Crystal  Space group  Theory  Remark  Result
Ca<sub>6</sub>PdZn<sub>5</sub> intermetallic  Cmmm  DFT-r2SCAN  -  free-carrier plasma frequency 5.18 eV; √⟨v_F²⟩ 6.09 ×10⁵ m/s; electrical resistivity times electron MFP 12.1 ×10⁻¹⁶ Ω m²; lowest plasma frequency ω<sub>p</sub> 4.90 eV; ω<sub>p</sub>,max 5.35 eV; ρ<sub>0λ</sub> along the best axis 11.2 ×10⁻¹⁶ Ω m²
Ag<sub>6</sub>Se<sub>2</sub>S  P4<sub>2</sub>/mnm  r²SCAN with spin–orbit coupling  -  r2SCAN E<sub>g</sub> w/ SOC 0.42 eV
Mn4SnTe8  R-3m  r²SCAN+rVV10  -  total magnetic moment per atom 1.08 μB/atom
CsKHgF6  P3m1  DFT-r2SCAN  -  occupation n_5p per Cs atom 5.9; occupied Cs 5p band centre relative to the VBM -4.24 eV; occupation n_3p per K atom 6.0; occupied K 3p band centre relative to the VBM -10.28 eV; occupation n_5d per Hg atom 9.3; occupied Hg 5d band centre relative to the VBM -5.52 eV
C<sub>7</sub>H<sub>10</sub>N<sub>2</sub>O<sub>6</sub>  P2<sub>1</sub>  DFT-HSE06  -  calculated energy band gap 6.04 eV
C<sub>12</sub>H<sub>18</sub>S<sub>6</sub>  R-3  r²SCAN+rVV10  -  energy above hull (E<sub>hull</sub>) 102 meV atom⁻¹; cohesion energy 4.31 eV/atom; ρ<sub>calc</sub> 1.58 g/cm3
WNi4Pt5  P4/mmm  DFT-r2SCAN  -  volume dependence of the magnetic moment, ∂ln m/∂ln V 1.18; bulk modulus B 241 GPa
Ba<sub>2</sub>N<sub>2</sub>Se  C2/c  r²SCAN+rVV10  -  unsigned quadrupole coupling constant (QCC) of N 0.735 MHz; N NQR frequency ν<sub>NQR</sub> (highest line) 0.605 MHz; Se-site V<sub>zz</sub> 1.63 ×10²¹ V/m²; η of the EFG at Se 0.48
WCo<sub>4</sub>Ni<sub>15</sub> intermetallic  P4/mmm  DFT-r2SCAN  -  density of electronic states at ε<sub>F</sub> 1.07 per eV per atom
barium arsenide (BaAs<sub>2</sub>)  P2<sub>1</sub>/c  r²SCAN+rVV10  -  energy separation between the two highest valence bands 0.00 eV
sodium manganese oxide (Na<sub>6</sub>MnO<sub>4</sub>)  P6<sub>3</sub>mc  r²SCAN+U  -  first-neighbor distance r(Mn–O) 2.02 Å; first-neighbor distance r(Na–O) 2.29 Å
YPd<sub>6</sub>In intermetallic  P4/mmm  DFT-r2SCAN  metallic, and in good metals electrons carry most of the heat  bulk/shear modulus ratio 3.19; longitudinal speed of sound 4.45 km/s; speed of sound (transverse waves) 2.09 km/s; mean sound speed 2.36 km/s; characteristic Debye temperature Θ 275 K; lower limit of lattice thermal conductivity 0.74 W m-1 K-1
Ba<sub>4</sub>PN  P2/m  r²SCAN+rVV10  -  elastic modulus c<sub>44</sub> 1.1 GPa; elastic modulus c<sub>55</sub> 0.1 GPa; elastic modulus c<sub>66</sub> 13.5 GPa; elastic modulus c<sub>15</sub> 0.0 GPa; elastic modulus c<sub>25</sub> 0.5 GPa; elastic modulus c<sub>35</sub> 0.3 GPa
CoCa<sub>2</sub>Te<sub>4</sub>O<sub>10</sub>Cl<sub>2</sub>  P-1  r²SCAN+U  -  Ca-site V<sub>zz</sub> 2.81 ×10²¹ V/m²; η of the EFG at Ca 0.72; unsigned quadrupole coupling constant (QCC) of Ca 2.77 MHz; Ca NQR frequency ν<sub>NQR</sub> (highest line) 0.561 MHz; Co-site V<sub>zz</sub> -9.01 ×10²¹ V/m²; η of the EFG at Co 0.63
cesium titanium bromide (CsTiBr<sub>3</sub>)  C2/m  r²SCAN+U+rVV10 shifted to the HSE06 gap  -  calculated absorption onset energy minus bandgap 0.33 eV; threshold energy for direct absorption of 10 per micrometer 2.76 eV; direct-transition absorption coefficient α(589 nm) 0.00 per μm; ideal solar cell efficiency for a 0.5 μm thick absorber with direct absorption only 8.2 %
magnesium cobalt silicide (MgCoSi<sub>3</sub>)  Cmmm  DFT-r2SCAN  -  density of electronic states at ε<sub>F</sub> 0.38 per eV per atom
Ti<sub>5</sub>RuZn<sub>4</sub> intermetallic  P4/mmm  DFT-r2SCAN  -  total magnetic moment per atom 0.00 μB/atom
lanthanum rhodium boride (LaRh<sub>4</sub>B<sub>4</sub>)  P4<sub>2</sub>/n  DFT-r2SCAN  -  NN B–B separation 1.86 Å; first-neighbor distance r(Rh–B) 2.11 Å; first-neighbor distance r(La–B) 2.96 Å
double perovskite MnCoNd<sub>2</sub>O<sub>6</sub>  -  r²SCAN+U  -  DOS effective mass m<sub>d</sub>* of the conduction band 2.2 m_e; effective density of states at the conduction band edge at 300 K 8.1e+19 per cm³; energy separation to the next conduction band of the same spin 0.00 eV; exchange splitting between the conduction band minima of the two spin channels 0.90 eV; m<sub>h</sub>* 1.9 m_e; density of states effective mass of holes 2.6 m_e
Na<sub>6</sub>OCl<sub>4</sub>  R-3c  DFT-r2SCAN  -  ⟨q<sub>Bader</sub>⟩(Na) 0.87 e; ⟨q<sub>Bader</sub>⟩(O) -1.61 e; ⟨q<sub>Bader</sub>⟩(Cl) -0.90 e
chromium tantalum oxide (CrTa<sub>2</sub>O<sub>6</sub>)  P2<sub>1</sub>/c  r²SCAN+U  -  occupation n_3d per Cr atom 4.3; occupied Cr 3d band centre relative to the VBM -2.65 eV; occupation n_5d per Ta atom 2.3; occupied Ta 5d band centre relative to the VBM -7.06 eV; occupation n_2p per O atom 4.9; occupied O 2p band centre relative to the VBM -5.82 eV
magnesium silver germanide (Mg<sub>2</sub>AgGe<sub>2</sub>)  P4/mbm  DFT-r2SCAN  -  hyperbolic window width 0.00 eV; mean ε2 over 800–2500 nm (interband only, no Drude term) 16
calcium bismuth hafnium oxide (CaBi<sub>2</sub>HfO<sub>6</sub>)  R3  r²SCAN shifted to the HSE06 gap  -  threshold energy for direct absorption of 1 per micrometer 4.37 eV; calculated absorption onset energy minus bandgap 0.08 eV; threshold energy for direct absorption of 10 per micrometer 4.42 eV; direct-transition absorption coefficient α(589 nm) 0.00 per μm; ideal solar cell efficiency for a 0.5 μm thick absorber with direct absorption only 0.0 %
CsRb<sub>2</sub>Au<sub>3</sub> intermetallic  P4/mmm  DFT-r2SCAN  -  energy above hull (E<sub>hull</sub>) 19 meV atom⁻¹; cohesion energy 2.40 eV/atom; ρ<sub>calc</sub> 6.91 g/cm3; formation enthalpy with spin-orbit coupling -0.259 eV/atom